Calculations on a C atom (in C5H9N2, which has no bond to the surface; bonded to H and 2 N) of reacted 1,3-dimethylimidazol-2-ylidene (turned into C5H9N2 (with H from the slab, with no bond to the surface)) on Si(100)-(2×1) slab with one OH at the same end of every dimer in a row and one H at the opposite end (coverage 0.85 per nm²) with HSE06 ΔSCF on r2SCAN+rVV10 geometries (remark: other products may be lower; less sure, as electrons probably drifted into a level that the hole pulls down) yield a BE(C 1s) relative to E_vac of the surface prior to adsorption (single-line experimental calibration) of 292.08 eV. With r2SCAN ΔSCF, we obtain for InGaZnO4 (indium gallium zinc oxide) (P2/m) (Ga and Zn ordered in rows, atom: O with 2 Ga at 1.88 to 2.15 Å and 2 Zn at 1.97 to 1.98 Å) (remark: such values missed their lab check) an O 1s XPS chemical shift vs. the mean of all oxygen sites in the defect-free crystal of 0.07 eV. Calculations on the β-Si3N4(0001) surface with initial F and NH coverages of 6.0 and 6.0 nm⁻², respectively, after uptake of 2.7 HF per nm² (1.50 nm² cell) with HSE06//r2SCAN+rVV10 (remark: a rebuilt layer, which a real surface needn't reach) yield a valence band edge of the top half of the slab, referenced to the vacuum level of -6.89 eV and a lowest empty level of the top half of the slab, measured from vacuum of -1.16 eV. With r2SCAN+rVV10, we obtain for tetragonal ZrO2 in P42/nmc with Sc at 6.25% of the cation sites, compensating O vacancies at 1.56% and non-compensating O vacancies at 1.56% of the O sites (stress-free, one quasi-random Zr30Sc2O62 cell) (remark: not checked against measurements) a mean electronic dielectric constant of 5.27. Calculations on the dipolar dissociation (DD) channel e⁻ + AlH2(NCO) → H⁻ + [AlH(NCO)]⁺ + e⁻ (gas phase) with ωB97M-V//ωB97X-D3(BJ) (remark: not checked against measurements) yield a thermochemical reaction threshold ΔE(0 K) of 10.04 eV. Calculations on the gas-phase reaction SbEt3 + H2O → SbEt2(OH) + C2H6 with ωB97M(2)//PBE0-D3(BJ) (remark: not checked against measurements) yield a reaction enthalpy change, ΔH_rxn (298 K) of -43.4 kJ mol⁻¹. Calculations on gaseous PCl2(OtBu) (name: (tert-butoxy)dichlorophosphine) with ωB97M-V//ωB97X-D3(BJ) yield an energy change of the cation on relaxation from the neutral geometry of -0.87 eV. Calculations on Hf0.5Zr0.5O2 in the tetragonal P42/nmc structure with Ba replacing 3.12% of the cations, charge-balanced by vacancies on 1.56% of the O sites (clamped to the polar phase's (001) plane at 0% biaxial strain, in its own lowest orientation, one quasi-random Zr16Hf15BaO63 cell) with r2SCAN+rVV10 (remark: this method missed its lab check; the tetragonal cell is distorted, and is tetragonal only on average) yield a mean static relative permittivity at constant strain of 34.0, a clamped static out-of-plane κ for a fourfold axis lying in the film plane of 34.3, a minimum principal static dielectric constant (clamped, constant strain) of 32.0, a middle eigenvalue of the static dielectric tensor at fixed strain of 33.6 and a highest principal static k value at fixed strain of 36.4.